Formula	Space group	System	Functional	Adsorption energy of CO by r2SCAN [eV]
Ru8Al3Ge4Si3	P4mm	(001) surface, slab: large	r²SCAN	-0.56
Ta9Au2	P4/nmm	(001) surface, slab: large	r²SCAN	-0.87
Ta2Ga2C	P63/mmc	(0001) surface, slab: large	r²SCAN	-0.96
Os3Ir7Al11	R3m	(0001) surface	r²SCAN	-2.48